| crystal | symmetry | system | method | result |
|---|---|---|---|---|
| Cr2Te4Zn | Fd-3m, No. 227 | (100) slab | r²SCAN | γ_surf 0.51 J/m^2 |
| Cu2TeS | P-4m2 | (103) surface | r²SCAN | γ_surf 0.40 J/m^2 |
| Ga2AlAsSe3 | Cm | - | r²SCAN | κL along a at 300 K (BTE, r2SCAN) 7.97 W/mK; κ_lat,b (300 K, BTE, r2SCAN) 15.04 W/mK; lattice thermal conductivity along the c axis at 300 K (BTE, r2SCAN) 6.87 W/mK; Λ50 at 300 K (phonon BTE, r2SCAN) 80.8 nm; isotopically pure average lattice thermal conductivity at 300 K (r2SCAN, BTE) 10.29 W/mK; Γ_4ph/Γ_total of heat-carrying phonons at 300 K (r2SCAN, BTE) 13.8 % |
| La3O10Os2 | C2/m, No. 12 | double counting: following, bands: pbesol, kelvin: 600 | PBEsol+DMFT at 600 K | relative change in ρ at one-tenth of the assumed scattering rate 42 %; paramagnetic PF (DMFT, 600 K) 1.4 μW/(cm K²); paramagnetic DMFT electronic thermal conductivity at 600 K 0.7 W/mK |